## RhCdBi (F$\bar{4}$3m), gap: HSE06, wavelength: 230, period: 93, width: 28, height: 139
Meep, on r2SCAN+rVV10 results
wire grid polarizer contrast ratio at 230 nm: 31.4 dB
WGP transmission T (λ = 230 nm): 44 %